DFT results

Q: What does r2SCAN+rVV10 give for a substrate-free ZrO2 film with a thickness of 6 cation layers, cut parallel to the (001) plane of the polar Pca21 crystal (Ps along c, 1 × (F⁻ on the + face, H⁺ on the − face) adsorbed per cell of area 27 Å²) (remark: not checked against measurements)?
A: The mean cation Bader charge QB in cation layer 1 from the positively polarised surface is 2.65 e, the mean cation Bader charge QB in cation layer 2 from the positively polarised surface is 2.68 e, the mean cation Bader charge QB in cation layer 3 from the positively polarised surface is 2.68 e, the mean cation Bader charge QB in cation layer 4 from the positively polarised surface is 2.68 e, the mean cation Bader charge QB in cation layer 5 from the positively polarised surface is 2.68 e and the mean cation Bader charge QB in cation layer 6 from the positively polarised surface is 2.63 e.

Q: What does transition-state theory on rev-vdW-DF2//r2SCAN+rVV10 give for the reaction Hacac → acac* + H* (by O-H scission, opening one of the surface's Si-O bonds; Hacac = acetylacetone (enol)) on OH-terminated amorphous SiO2 (4.1 OH nm⁻²) (cell footprint 1.45 nm², gas pressure set to 10 Pa) (remark: this method missed its lab check on sticking probabilities; one patch of a glass that a learned potential made; the product can fall back, so it assumes a further step that takes 1 s; the slab has a lower form; with estimated vibrations)?
A: The log10 of the net rate per site in s⁻¹ at 150 °C, for this reaction in the absence of competing ones is -7.2, the log10 of the net rate per site in s⁻¹ at 250 °C, for this reaction in the absence of competing ones is -8.6, the log10 of the net rate per site in s⁻¹ at 350 °C, for this reaction in the absence of competing ones is -9.7 and the log10 of the net rate per site in s⁻¹ at 450 °C, for this reaction in the absence of competing ones is -10.4.

Task: estimate the one-shot HSE06 on r2SCAN+rVV10 orbitals and geometries result for a substrate-free HfO2 film with a thickness of 4 cation layers, cut parallel to the (001) plane of the polar Pca21 crystal (polar axis: c, adsorbed H2O: 2 per face, cell area: 26 Å²) (remark: not checked against measurements; includes the effect of the field from its faces' net charge; it may have no barrier to the lower form; only metastable).
Answer: surface excess energy per unit area relative to the parent crystal and gaseous H2O at 0 K, averaged over both sides 0.118 J/m² and total energy referenced to the bulk monoclinic (P21/c) crystal and isolated H2O molecules at T = 0 K 120.1 meV per cation

Task: estimate the hybrid DFT (HSE06) result for Hf0.5Zr0.5O2:(Sc,W) in the polar Pca2₁ phase, on 6.25% and 3.12% of cation sites respectively (zero stress, one Zr15Hf14Sc2WO64 special quasirandom structure (SQS)).
Answer: mean static dielectric constant at fixed strain 23.5, static dielectric constant along the long a axis at fixed strain 20.0, low-frequency dielectric constant along [010], clamped cell 25.6 and static dielectric constant parallel to the polarization axis c at constant strain 25.0

Task: estimate the RPBE result for a single Cu adatom on Mo(110) with Au in a quarter of its top layer (remark: not checked against measurements; the added element's arrangement is assumed).
Answer: lowest hopping diffusion barrier 0.505 eV and adatom–substrate atom exchange barrier 0.432 eV

Q: What does DFT (r2SCAN) give for a Ga atom (neighbours O at 1.84, 1.85, 1.89 and 2.03 Å; nearest metal In at 3.02 Å; 1.76 Å from the defect) at an O vacancy (charge +1; the missing O was bonded to 2 Ga and 1 Zn; nearest metals Ga at 1.8 Å, Ga at 1.8 Å, Zn at 2.2 Å, Ga at 3.2 Å and In at 3.4 Å) in amorphous InGaZnO4 of low density (5.24 g/cm³) (remark: not checked against measurements; a learned potential made the glass; this method's Ga and In couplings were 30 to 70% too small in two measured radicals; the isotropic part lacks core polarization; this form is never the stable one in HSE06)?
A: The isotropic hyperfine coupling a_iso of gallium-69 is 534 MHz, the smallest-magnitude ⁶⁹Ga A-tensor principal value is 505 MHz, the principal value of A(⁶⁹Ga) with the second-largest magnitude is 508 MHz and the largest-magnitude ⁶⁹Ga A-tensor principal component is 589 MHz.

Task: estimate the optB88-vdW//rev-vdW-DF2 result for CNH2* dissociation into NH2* and C* on the Ni/Si-terminated NiSi(111) surface (remark: the same calculation in rev-vdW-DF2 missed its lab check).
Answer: intrinsic activation energy of the surface step, from the adsorbed reactant 0.78 eV

Q: What does DFT (PBEsol) give for randomly placed Ni vacancies in Ni2Si (Pnma) (12.0 per 100 lattice sites, or 18% of the Ni sites)?
A: The typical nearest-neighbour Si–Si separation is 2.96 Å, the typical shortest Si–Ni distance for each Si atom is 2.25 Å and the typical nearest-neighbour Ni–Ni separation is 2.48 Å.

Q: What does CCSD(T)//ωB97X-D3(BJ) give for the reaction HfCl(NH2)2(g) → HfCl(NH2)(g) + NH2(g) (remark: not checked against measurements; the spin-orbit correction may lower a closed shell slightly too much)?
A: The BDE(0 K) is 4.30 eV.

Q: What does rev-vdW-DF2 give for ring-opening reaction of cyclo[CCCCHCHCH]* to adsorbed CCHCHCHCC over Ir(111) (remark: not checked against measurements)?
A: The ΔE_rxn (species adsorbed separately) is -0.76 eV.

Task: estimate the r2SCAN-D4//ωB97X-D3(BJ) result for the gas-phase dissociative ionization e⁻ + Ru(chd)(CO)2 → Ru(chd)(CO)⁺ + CO + 2 e⁻ (chd: 1,3-cyclohexadiene) (remark: not checked against measurements).
Answer: 0 K thermochemical threshold energy 8.92 eV

Task: estimate the scalar-relativistic r2SCAN result for an isolated pair of neutral Ti and Y atoms (lowest electronic state found, spin-unrestricted).
Answer: number of spin-up minus spin-down electrons with the atoms 0.6 Å apart 1, number of spin-up minus spin-down electrons with the atoms 0.7 Å apart 1, number of spin-up minus spin-down electrons with the atoms 0.8 Å apart 1, number of spin-up minus spin-down electrons with the atoms 0.9 Å apart 1, number of spin-up minus spin-down electrons with the atoms 1 Å apart 3 and number of spin-up minus spin-down electrons with the atoms 1.1 Å apart 3

Task: estimate the optB88-vdW//rev-vdW-DF2 result for CH2OH(ads) → CH2(ads) + OH(ads) on NiSi2(111) with Si termination (remark: the same calculation in rev-vdW-DF2 missed its lab check).
Answer: intrinsic activation energy of the surface step, from the adsorbed reactant 0.77 eV

Q: What does LAK ΔSCF on r2SCAN geometries give for a W atom (bonded to 13 W at 2.59 to 3.26 Å; 1.4 Å into the electrode from the electrode's outer plane that the polarization points towards) in a stack of orthorhombic Hf0.5Zr0.5O2 capacitor with W(001) electrodes (remark: atoms' shifts narrowly missed their lab check; one small model of the interface)?
A: The XPS binding energy of W 4f7/2 with respect to the Fermi level, calibrated to a single experimental line is 30.94 eV and the W 4f chemical shift from the mean binding energy in the electrode interior is -0.07 eV.

Q: What does r2SCAN+rVV10 give for a ferroelectric Pca2_1 Hf0.5Zr0.5O2(001) film sandwiched between W(110) electrodes under short-circuit conditions (8 cation planes thick, ordered alloy, bcc W strained to fit the film, abrupt single-domain model, polarization counted from cubic fluorite, with Ta in place of all the outermost cations and 1/2 O added for each outermost cation at its top interface, polarized away from the top interface) (remark: not checked against measurements)?
A: The out-of-plane internal field E_int in the film (positive if parallel to the polarization) is 0.1 MV/cm.

Task: estimate the ωB97M-V//ωB97X-D3(BJ) result for the gas-phase dissociation CF3CF=CH2⁺ → CH2CFCF2 + F⁺ (parent molecule: 2,3,3,3-tetrafluoropropene) (remark: not checked against measurements).
Answer: E_diss at 0 K 11.79 eV

Task: estimate the transition-state theory on r2SCAN+rVV10 result for the reaction SiH2Cl2(g) → SiH2Cl* + Cl* (dissociative adsorption) at the two atoms of one dimer (bare Ge and bare Ge) on otherwise H-covered Si(001)-2×1 (2.36 nm² cell) (remark: this method missed its lab check on barriers).
Answer: log₁₀ of the rate of crossing the barrier from the gas, per free site, in s⁻¹, at p = 1 Torr and T = 400 °C 1.6, log₁₀ of the rate of crossing the barrier from the gas, per free site, in s⁻¹, at p = 1 Torr and T = 600 °C 1.6, log₁₀ of the rate of crossing the barrier from the gas, per free site, in s⁻¹, at p = 1 Torr and T = 800 °C 1.7, log₁₀ of the rate of crossing the barrier from the gas, per free site, in s⁻¹, at p = 1 Torr and T = 1000 °C 1.7, log10 of the rate constant in s⁻¹ from the adsorbed state at 400 °C 9.7 and log10 of the rate constant in s⁻¹ from the adsorbed state at 600 °C 10.2

Task: estimate the LAK result for La4B2CI5 (C2/m) (r2SCAN-relaxed structure, b < c < a) (remark: without dispersion, so weakly bound layers or chains may lie too far apart).
Answer: average Fermi velocity 5.52 ×10⁵ m/s

Q: What does DFT (r2SCAN) give for a Ga atom (bonded to 5 O; 3.73 Å from the defect) at interstitial H (charge -1; as H on metal; nearest metals Zn at 1.6 Å, In at 2.0 Å, In at 3.3 Å, Ga at 3.4 Å and In at 3.6 Å) in amorphous In-Ga-Zn oxide (In:Ga:Zn = 2:2:1) (remark: not checked against measurements; a learned potential made the glass; usually not the lowest form at this charge; includes a lasting rearrangement of the glass; without the cell's charged background, about 0.2 eV higher per unit of positive charge; with the core hole its sign may differ)?
A: The initial-state ΔBE(Ga 1s) vs. the Ga mean in the defect-free film is -0.30 eV and the Ga 1s binding energy shift without final-state effects, relative to the same atom in the absence of the defect is -0.11 eV.

Task: estimate the PBEsol on HSE06 geometries result for a defect pair of a substitutional Sn dopant and a substitutional Ga dopant in elemental silicon (charge 0, spin 1/2, about C3v symmetry, nucleus: Si with 4 Si at 2.35 to 2.36 Å, 3.87 Å from the atom with the most spin, mean of 3 alike) (remark: probably depends on the cell's size; the isotropic part lacks core polarization).
Answer: isotropic ²⁹Si hyperfine parameter A_iso -4.59 MHz and b(²⁹Si) (A∥ = a + 2b) -3.18 MHz

Task: estimate the r2SCAN on r2SCAN+rVV10 geometries result for an O atom (bonded to 3 Cu of the surface) of the adsorbed product of the step RuO4 → RuO3* + O* on bare Cu(111) (coverage 1.14 per nm²) (remark: the product may have lower forms).
Answer: ground-state q_Bader(O) -0.96 e, O Bader charge (core-hole state, incl. hole charge) -0.72 e and Bader electron gain ΔN of the adsorbate in response to core ionization (overestimates the transferred charge) 0.79

Q: What does PBEsol ΔSCF on HSE06 geometries give for an O atom (bonded to 2 Si at 1.61 to 1.62 Å with an angle of 159°; 3.5 Å from the defect's centre; 0.2 Å into the Si from the interface) at a Si dangling bond (backed by three O) (charge 0; spin moment 1 μB; 2.6 Å into the amorphous SiO2 from the interface) in a stack of model structure 2 for the SiO2-on-Si(001) system (remark: atoms' shifts narrowly missed their lab check; one small model of the interface; the mean of any spin-split line; includes this model's interface dipole)?
A: The O 1s chemical shift from the average binding energy in the bulk-like region of the amorphous SiO2 in the absence of the defect is -1.12 eV.

Q: What does ωB97X-D3(BJ) give for gaseous SnCl3(OEt)⁻ (doublet, anion of: trichloro(ethoxo)tin)?
A: The largest ∠Cl–Sn–O is 99 deg.

Q: What does HISS give for a-InGaZnO (In:Ga:Zn = 2:1:1) with one O atom replaced by F (threefold O site in the pristine host, with Ga at 1.84 Å, Zn at 1.86 Å and In at 2.14 Å) (remark: a learned potential made the glass; not checked against measurements; one site in one model; includes a lasting rearrangement of the glass)?
A: The O vacancy filling energy relative to ½F2 (q = 0 empty, q = +1 filled, EF at the CBM, negative if exothermic) is -4.78 eV and the O vacancy filling energy relative to ½F2 (q = +2 empty, q = +1 filled, EF at the CBM, negative if exothermic) is -5.19 eV.